Simulation summary

Formula; Space group; System; Method; Remark; Algebraically smallest eigenvalue of P_ij, the elastic dipole tensor, in the -1 charge state with E_F at the valence-band edge (positive if the crystal expands) [eV]; Intermediate principal value of the elastic dipole tensor (positive = expansive) for charge state -1, Fermi level at the VBM [eV]; Largest principal value of the elastic dipole tensor in charge state -1 with the Fermi level at the VBM (positive for lattice expansion) [eV]
4H-SiC; P63mc; As on Si's site next to Si on C's site, in its lowest form at each charge; HSE06; not checked against measurements; 17.7; 31.4; 39.1